According to r²SCAN+rVV10, polar o-Hf0.5Zr0.5O2 with 12.5% of the cations replaced by Tm and 3.12% of the O sites left vacant as compensation (stress-free, one quasi-random Hf14Zr14Tm4O62 cell, single domain, axis 1 the long one and 3 along the polarization as counted from fluorite) (remark: not checked against measurements) has an elastic constant C44 of 74 GPa, an elastic constant C55 of 64 GPa and an elastic constant C66 of 100 GPa.
According to r2SCAN meta-GGA, polar orthorhombic (Pca21) Hf0.5Zr0.5O2 with Eu on 12.5% of the cation sites and compensating vacancies on 3.12% of the O sites (stress-free, one quasi-random Hf14Zr14Eu4O62 cell, single domain, axis 1 the long one and 3 along the polarization as counted from fluorite) (remark: not checked against measurements) has an elastic constant C44 of 74 GPa, an elastic constant C55 of 57 GPa and an elastic constant C66 of 96 GPa.
According to r2SCAN meta-GGA, polar orthorhombic (Pca21) HfO2 with Y on 6.25% of the cation sites and Mo on 3.12% of the cation sites (stress-free, one quasi-random Hf29Y2MoO64 cell, single domain, axis 1 the long one and 3 along the polarization as counted from fluorite) (remark: not checked against measurements) has an elastic constant C44 of 92 GPa, an elastic constant C55 of 84 GPa and an elastic constant C66 of 126 GPa.
At the DFT-LDA level, polar o-Hf0.75Zr0.25O2 with 6.25% of the cations replaced by Ca and 3.12% of the O sites left vacant as compensation (stress-free, one quasi-random Hf23Zr7Ca2O62 cell, single domain, axis 1 the long one and 3 along the polarization as counted from fluorite) (remark: not checked against measurements) shows an elastic constant C44 of 85 GPa, an elastic constant C55 of 82 GPa and an elastic constant C66 of 114 GPa.
According to r²SCAN+rVV10, polar orthorhombic Hf0.5Zr0.5O2 doped with 3.12% Sr (cation-site basis) with both compensating (1.56%) and uncompensated (3.12%) vacancies on the O sites (stress-free, one quasi-random Zr16Hf15SrO61 cell, single domain, axis 1 the long one and 3 along the polarization as counted from fluorite) (remark: not checked against measurements) has an elastic constant C44 of 85 GPa, an elastic constant C55 of 82 GPa and an elastic constant C66 of 118 GPa.